Simulation summary

crystal	space group	theory	remark	result
LaPt5	P6/mmm	GGA-PBE	doubtful: it includes the strain energy of another functional's geometry	formation enthalpy -0.75 eV per atom
Ta2NbWO8 (tantalum niobium tungsten oxide)	#2	GGA-PBEsol	doubtful: the cell and its end members may not have kept one structure	mixing enthalpy with respect to C2/m Nb3WO8 and C2/m Ta3WO8 -6.247 meV/atom